DFT results

Task: estimate the transition-state theory on optB88-vdW//r2SCAN+rVV10 result for the reaction O-H* + MoCl5 → O-MoCl4* + HCl at a full inhibitor layer of acetic acid (bound by AcOH + OH* → C2H3O2* + H2O; 5.6 per nm²), less one molecule per cell, on native copper oxide modeled as Cu2O(100) with 5.6 bridging OH nm⁻² (supercell area 1.43 nm², p_gas = 10 Pa) (remark: not checked against measurements; an unconfirmed saddle; with estimated vibrations).
Answer: Arrhenius activation energy for reaction from the adsorbed state (400 °C) 1.08 eV, log10 k_fwd (k_fwd in s⁻¹, adsorbed reactant) at 400 °C 5.1 and log10 γ (γ = reaction probability per collision) at 400 °C -4.6

Q: What does transition-state theory on ωB97M-V//PBE0-D3(BJ) give for the gas-phase reaction WOCl4 + SiH4 → W(O)HCl3 + SiH3Cl (remark: not checked against measurements)?
A: The log10 k_eff (s⁻¹) per molecule at 100 Pa co-reactant pressure and 200 °C is -6.0, the log10 k_eff (s⁻¹) per molecule at 100 Pa co-reactant pressure and 300 °C is -4.4 and the log10 k_eff (s⁻¹) per molecule at 100 Pa co-reactant pressure and 400 °C is -3.3.

Task: estimate the r²SCAN result for V_O defect in amorphous In-Ga-Zn oxide, In/Ga/Zn = 4/2/3 (168-atom model no. 4) (remark: a learned potential made the glass; not checked against measurements; the RPA puts such levels lower in energy).
Answer: E_c − E(+2/0), lowest-energy site for each charge state -0.50 eV

Q: What does rev-vdW-DF2 give for the band of the bend of GeH bonded to Ge and two Si (2 modes per cell) at the reacting site after the step SiH3CH3(g) → SiH2CH3* + H* (at the two atoms of one dimer (bare Ge and bare Ge)) on H/Si(001)-(2×1) (fully covered apart from the reacting sites) (in-plane cell area of 2.4 nm²) (remark: not checked against measurements; the product may have lower forms)?
A: The infrared intensity per cell for polarization perpendicular to the surface is 0.6 km/mol.

Q: What does ωB97X-D3(BJ) give for the gas-phase TS connecting the reactants HF and Si(NH2)(OSiH3)3 with the products NH3 and SiF(OSiH3)3 (singlet path; second reactant: a molecular model of an amino group on oxide; surface modeled: silicon oxynitride)?
A: The r(Si–F) for the bond being formed is 2.37 Å and the Si–F Mayer bond order (forming bond) is 0.25.

Task: estimate the harmonic transition-state theory on r2SCAN+rVV10//rev-vdW-DF2 result for the reaction Al(Me-amd)I* → AlI* + Me-amd* on Al-terminated θ-CuAl2(001) (Me-amd: N,N'-dimethylacetamidinate) (remark: the same calculation in rev-vdW-DF2 missed its lab check on barriers).
Answer: log10 of the forward rate constant in s⁻¹ at 200 °C 8.3, log10 of the forward rate constant in s⁻¹ at 300 °C 9.3, log10 of the forward rate constant in s⁻¹ at 400 °C 10.0 and base-10 logarithm of the per-site reverse rate constant in s⁻¹ at 300 °C and unit coverages 10.4

Q: What does r2SCAN+rVV10//rev-vdW-DF2 give for the dissociation of adsorbed CH3OH into adsorbed CH3O and H on Rh(211) (remark: the same calculation in rev-vdW-DF2 missed its lab check; the slab's lower magnetic state isn't used)?
A: The E_TS − E_IS, with the adsorbed reactant as initial state is 0.54 eV and the transition-state energy relative to the gas-phase reactant is -0.44 eV.

Q: What does r2SCAN+rVV10 give for the reaction [C2H3O2]* + HfCl4 → Cl* + [C2H3O2]HfCl3* at a full inhibitor layer of acetic acid (bound by AcOH → C2H3O2* + ½ H2; 5.6 per nm²) on bare TiN(100) surface (A = 1.78 nm² per cell) (remark: not checked against measurements; from a constrained structure, not a true saddle)?
A: The apparent barrier (transition state vs. separated reactants) is 0.80 eV and the E_TS − E_IS, with the adsorbed state as initial state (IS) is 1.19 eV.

Task: estimate the RPBE + dilute-defect thermodynamics result for the Si self-interstitial (Si_i) in HfSi (Pnma) (lowest-energy non-dumbbell interstitial found, in an open site) (remark: not checked against measurements).
Answer: effective defect formation energy E_f,eff from the local Arrhenius slope of concentration at 300 °C, stoichiometric compound 4.44 eV, E_f^eff (300 °C, 0.2 at.% excess Hf) 6.44 eV and E_f^eff (300 °C, 0.2 at.% excess Si) 3.00 eV

Task: estimate the LAK on r2SCAN geometries result for a Zn atom (neighbours O at 1.93, 1.97 and 2.03 Å; nearest metal Ga at 2.77 Å; 1.91 Å from the defect) at an O vacancy (charge +1; the missing O was bonded to 2 Ga and 2 Zn; nearest metals Ga at 1.9 Å, Zn at 1.9 Å, Zn at 2.5 Å, Zn at 3.0 Å and Ga at 3.1 Å) in amorphous Ga-Zn oxide (Ga:Zn = 1:1) (remark: a learned potential made the glass; this form is never the stable one in HSE06).
Answer: integrated s spin density within the atom's PAW sphere 0.028 electrons, n_p↑ − n_p↓ within the atomic PAW sphere 0.026 electrons and l = 2 spin population in the atom's PAW augmentation sphere 0.008 electrons

Q: What does r2SCAN+rVV10//rev-vdW-DF2 give for CH3F adspecies on the Si termination of C54 TiSi2(111) (remark: the same calculation in rev-vdW-DF2 missed its lab check)?
A: The energy of adsorption (negative = exothermic) is -0.20 eV and the formation energy w.r.t. CH4(g) + HF(g) + H2(g) is 1.00 eV.

Q: What does HSE06+rVV10 on r2SCAN+rVV10 geometries give for one Ir atom on free-standing graphene with a single C vacancy (remark: not checked against measurements; leaving the opening costs more)?
A: The energy barrier for passing through the monolayer from the landing site is 3.71 eV.

Task: estimate the ωB97M-V with measured sublimation enthalpies result for the reaction Ru(C2H5)Cp(CO)2(g) + 7/2 N2H4(g) → Ru(s) + 7 HCN(g) + 2 CO(g) + 17/2 H2(g) (remark: this method missed its lab check).
Answer: reaction enthalpy at 298 K 6.62 eV

Q: What does RPBE//r2SCAN+rVV10 give for the removal of one surface atom as SF4(g) on MoS2 nanosheet one layer thick, carrying 5.7 F adatoms per square nanometre (surface area of 1.40 nm² per cell) (remark: not checked against measurements; a rebuilt layer, which a real surface needn't reach; an upper bound; its electronic state is in doubt)?
A: The energy of removal at the most favourable site found, using surface ligands where any are needed is 1.37 eV.

Q: What does rev-vdW-DF2//r2SCAN+rVV10 give for the reaction Ru(C6H6)(chd) → C12H13Ru* + H* (by C-H scission; Ru(C6H6)(chd) = (benzene)(1,3-cyclohexadiene)ruthenium) on bare Mo(110) (1.12 nm² cell) (remark: r2SCAN+rVV10 missed its lab check on barriers; crowded by its periodic images; the adsorbed molecule has a nearly broken bond)?
A: The E_TS − E_IS, with the adsorbed state as initial state (IS) is 1.42 eV.

Q: What does PBE0-D3(BJ)//ωB97X-D3(BJ) give for gaseous PbH (name: lead monohydride) (remark: not checked against measurements)?
A: The ionisation energy (vertical) is 7.30 eV, the ionization energy (adiabatic) is 7.31 eV, the E(neutral) − E(anion) with both at the neutral equilibrium geometry is 0.88 eV, the electron affinity E(optimized neutral) − E(optimized anion) is 0.90 eV and the vertical photodetachment energy of the anion is 0.90 eV.

Q: What does r2SCAN on HSE06 geometries give for a N–vacancy defect pair (N_O–V_In) in InGaZnO4 (P2/m) (Ga and Zn ordered in rows, charge 0, spin 1, on the In site with 6 O at a mean 2.19 Å and the O site with 1 Ga and 3 In at a mean 2.15 Å, about C1 symmetry, nucleus: In with 5 O at 2.09 to 2.26 Å and 1 N at 2.45 Å, 2.45 Å from the atom with the most spin)?
A: The quadrupolar coupling constant C_Q of ¹¹⁵In is 203 MHz and the ∫(ρ↑ − ρ↓) dV over the atom's Voronoi cell is 0.035 electrons.

Q: What does optB88-vdW//PBE0-D3(BJ) give for the gas-phase reaction Al(CH3CH(CH3)O)(N(CH3)2)2 → AlH(CH3CH(CH3)O)(N(CH3)2) + CH3NCH2 (remark: not checked against measurements)?
A: The enthalpy of reaction at 298 K is 151.1 kJ/mol.

Q: What does transition-state theory with Eckart tunneling on ωB97M-V//ωB97X-D3(BJ) give for the homogeneous gas-phase protolytic reaction between Ni(CH2CHCH2)2 and HCOOH producing Ni(CH2CHCH2)(HCOO) and CH3CHCH2 (remark: this method missed its lab check on rates)?
A: The log₁₀ reaction probability per collision (100 °C, high-pressure limit) is -10.3, the log₁₀ reaction probability per collision (200 °C, high-pressure limit) is -9.4, the log₁₀ reaction probability per collision (300 °C, high-pressure limit) is -8.7 and the log₁₀ reaction probability per collision (400 °C, high-pressure limit) is -8.2.

Task: estimate the transition-state theory on optB88-vdW//r2SCAN+rVV10 result for W(CO)6 adsorbed on a full inhibitor layer of (dimethylamino)trimethylsilane (bound by SiMe3(NMe2) + H* → SiC3H9* + C2H7N; 2.8 per nm²), less one molecule per cell, on a-SiO2 (4.1 OH/nm²) (A = 1.45 nm² per cell) (remark: not checked against measurements; one patch of a glass that a learned potential made; the slab has a lower form; with estimated vibrations).
Answer: activation energy for molecular desorption from the Arrhenius equation at 250 °C 0.69 eV, lg(k_des/s⁻¹), molecular desorption, T = 150 °C 8.3, lg(k_des/s⁻¹), molecular desorption, T = 250 °C 9.9 and lg(k_des/s⁻¹), molecular desorption, T = 350 °C 10.9

Q: What does HSE give for Si hopping between interstitial positions in hexagonal La2O3 (path: the lowest for long-range travel within one plane, charge 0) (remark: not checked against measurements)?
A: The E_mig is 1.12 eV.

Q: What does r2SCAN+rVV10 on rescaled rev-vdW-DF2 geometries give for Mo substituting for one Ta atom at a depth of 3.3 Å in Si-terminated TaSi2(10-12) (remark: the same calculation in rev-vdW-DF2 missed its lab check on pure metals)?
A: The E_sub (Mo replacing Ta, solid Mo and Ta as references) is 0.16 eV and the segregation energy relative to the equivalent site 4.2 Å below the surface (negative if this site is favored) is -0.04 eV.

Q: What does r2SCAN+rVV10 give for the reaction O-H* + AlCl3 → O-AlCl2* + HCl (first ligand exchange) on amorphous HfO2 with 6.7 OH per nm² (1.19 nm² cell) (remark: one patch of a glass that a learned potential made)?
A: The d_Al-O (new bond, final state) is 1.76 Å.

When Cu (Fm-3m) is measured, a = 3.608 Å.
Task: estimate the GGA-PBEsol result for Cu (Fm-3m).
Answer: cell length a 3.563 Å

Q: What does transition-state theory on rev-vdW-DF2//r2SCAN+rVV10 give for the reaction O-H* + Mo(NMe2)4 → O-Mo(NMe2)3* + HNMe2 (Mo(NMe2)4 = tetrakis(dimethylamido)molybdenum) at a full inhibitor layer of bis(dimethylamino)dimethylsilane (bound by SiMe2(NMe2)2 + H* → SiC4H12N* + C2H7N; 1.8 per nm²), less one molecule per cell, on a-Al2O3 (7.2 OH/nm²) (supercell area 1.11 nm², p_gas = 10 Pa) (remark: not checked against measurements; an unconfirmed saddle; one patch of a glass that a learned potential made; the slab has a lower form; with estimated vibrations)?
A: The log10 of the reverse rate constant in s⁻¹ at 250 °C is 8.7 and the log10 γ (γ = reaction probability per collision) at 250 °C is -5.4.

Task: estimate the r2SCAN+rVV10 result for Ir adatom (single) on Ir(111), top layer Ir_3In in composition (remark: the added element's arrangement is assumed).
Answer: minimum adatom–Ir distance in the ground-state adsorption geometry 2.48 Å, adatom height at the lowest-energy site, relative to the outermost atom of the clean surface 1.28 Å, Bader charge q in the most favorable site -0.23 e and unsigned Hirshfeld spin moment of the adatom in its ground-state adsorption site 0.95 μB

Q: What does ωB97X-D3(BJ) give for gaseous SiMe(OH)2 (name: dihydroxo(methyl)silicon)?
A: The ZPE is 1.766 eV.

Task: estimate the ωB97X-D3(BJ) result for gaseous NbCl⁻ (sextet, anion of: niobium monochloride) (remark: a ground state's spin is unsure).
Answer: ZPE 0.017 eV and vibrational constant ω_e 276 cm^-1

Task: estimate the r2SCAN+rVV10//rev-vdW-DF2 result for the loss of PF3* from Pt(PF3)* to leave Pt* on the Si-terminated (011) facet of PtSi (axes chosen so that b < a < c) (remark: this method puts whole depositions too far uphill).
Answer: ΔE_r (each adsorbed species calculated separately) 1.61 eV

Task: estimate the HSE result for V_S point defect in a suspended GaS monolayer.
Answer: preferred charge state when the Fermi level lies at the middle of the band gap 0.00 e, upper end of the range of stable charges 1 e and lowest stable charge state -1 e

Q: What does r2SCAN-D4/SMD//B3LYP-D4 give for the reaction of the H2PO4⁻ anion with Si(OSiH3)2F–OSiH3 (model compound for SiO2) that cleaves the Si–O linkage in water (3 extra explicit H2O, [etchant] = 1 M, associative pathway) (remark: this method missed its lab check; the change with temperature is unreliable)?
A: The log10 of the reaction rate per bond in 1/s from the Eyring equation at 80 °C with 1 M etchant is 5.8 and the log10 of the reaction rate per bond in 1/s from the Eyring equation at 160 °C with 1 M etchant is 5.2.

Q: What does r2SCAN with HSE06 band edges give for H substituting for N (H_N) in GaAl7N8 (Cm) (ordered alloy, site 4b, coordination 3 Al + 1 Ga, mean host bond length 1.90 Å) (remark: a further charge may be stable)?
A: The q_max (stable charge states) is 2 e.